Formula, Space group, Method, Bulk modulus B_0 [GPa]
HfPtS2Se2, Pm, rev-vdW-DF2, 38